Computed values

Calculations on the Nb2Pt9B4(0 0 1) surface (P4/mmm, No. 123) with r2SCAN+rVV10 yield a specific surface energy of 1.29 J/m^2.
Calculations on the (111) surface of L12 HfPt3 (Pm-3m) with DFT (r2SCAN) yield a specific surface energy of 1.93 J/m^2.
Calculations on KBF4 (Ia-3d, No. 230) with DFT (r2SCAN) yield an E_form of -3.19 eV atom⁻¹. When KBF4 (Pnma) is measured, the formation enthalpy is -1887 kJ/mol (single crystal, 298 K, reaction calorimetry).
With DFT (r2SCAN), we obtain for spinel Na2WO4 a weighted surface energy of the Wulff shape of 0.58 J/m^2, an ECS flatness of 1, an elongation ratio of the Wulff shape of 1, an equilibrium morphology sphericity of 0.92 and a formation energy E_f of 5 nm NPs of -2.276 eV atom⁻¹.
With r2SCAN+rVV10, we obtain for CsBiTe2 (P-3m1, No. 164) a shear modulus G of 15 GPa and a modulus of elasticity in tension of 38 GPa.
Calculations on LaLuO3 (Pnma) with DFT (r2SCAN) yield a r2SCAN-calculated ε_inf of 4.36.
Calculations on TcIn14Al16SnSb32 (P-42m, No. 111) with r2SCAN+rVV10 yield a magnetic moment of 0.08 μB/atom.
Calculations on MgBeC (P63/mmc, No. 194) with DFT (r2SCAN) yield a magnetic moment of 0.00 μB/atom.
Calculations on PbInGe4N7 (P31c, No. 159) with DFT (r2SCAN) yield a mass density of 7.06 g/cm3, an energy above the lowest-energy combination of other phases of 71 meV per atom and a cohesion energy of 4.21 eV atom⁻¹.
Calculations on MgIn2 (I41/amd) (no spin) with r2SCAN+rVV10 yield an E_form of -0.09 eV atom⁻¹.
With RPBE, we obtain for the Cr23C6-type Fe23B6(1 1 1) surface (remark: on (111), next to Fe) a RPBE energy barrier for dissociative chemisorption of N2(g) of 0.23 eV, a RPBE energy barrier for N2 dissociation from the molecularly adsorbed state of 0.61 eV, a RPBE energy of the N2 dissociation transition state relative to the gas-phase molecule and clean surface of 0.23 eV and a RPBE dissociative adsorption energy of N2 (adjacent fragments) of -1.10 eV.
With r2SCAN+rVV10, against HSE06's band edges, we obtain for Sb on Te's site in Cd3BeTe4 (P-43m) a distance of the deepest charge transition level from the closer band edge of 0.63 eV, an acceptor ionization energy ΔE_A from the valence band edge of 0.63 eV, a classical energy barrier to non-radiative capture at the defect of 1.81 eV and a peak position of the acceptor luminescence band of 1.25 eV.
Calculations on BeCo2Al6O12 (R-3m) with HSE06, on the structure from r2SCAN+U, of the electrons alone, at long wavelengths yield an optical refractive index of 1.783 and a Δn of 0.014.
With r2SCAN+rVV10, we obtain for AuAlF8 (P21, No. 4) a magnetic moment of 0.00 μB/atom.
Calculations on Mg4Zn2As3N9 (Cmc21, No. 36) with HSEsol yield a magnetic moment of 0.00 μB/atom.
With DFT (r2SCAN), we obtain for TiSi6(BH4)4F24 (C2, No. 5) a magnetic moment of 0.00 μB/atom.